Simulation summary

1. PrBO3 [Pnma]: r2SCAN+rVV10 (remark: 4f moments left out) net magnetic moment μ 0.00 μB per atom
2. Ga2Zn3Cu4 [R-3m]: r²SCAN net magnetic moment μ 0.00 μB per atom
3. MgAs2 [C2/m]: r²SCAN net magnetic moment μ 0.00 μB per atom
4. CdSmCsTe3 [Cmcm]: HSEsol (remark: 4f moments left out) net magnetic moment μ 0.00 μB per atom
5. Co5Al4Si [P4/mmm]: r²SCAN (remark: the magnetic order is undecided) net magnetic moment μ 0.17 μB per atom
6. Fe4TaHf [P-3m1]: r²SCAN net magnetic moment μ 1.32 μB per atom
7. L21 AlCu2Sc: r²SCAN net magnetic moment μ 0.00 μB per atom
8. Cr3Hf2Si [P63/mmc]: r²SCAN net magnetic moment μ 0.00 μB per atom
9. YSe2 [Immm]: r²SCAN net magnetic moment μ 0.00 μB per atom
10. ZnSr2Ge2O7 melilite: r2SCAN+rVV10 net magnetic moment μ 0.00 μB per atom
11. SrZnVP2O8 [P-1]: r2SCAN+U net magnetic moment μ 0.00 μB per atom
12. HgTeO3 [P-1]: r²SCAN net magnetic moment μ 0.00 μB per atom